Calculations on Y₅PtBi₂(010) surface (Pnma) (Bi termination above Y) with r2SCAN+rVV10 yield a directionally averaged tensile surface stress of 2.0 N/m.
Calculations on orthorhombic CaH₂(001) surface (H termination above Ca) with DFT-r2SCAN yield a directionally averaged tensile surface stress of -0.4 N/m.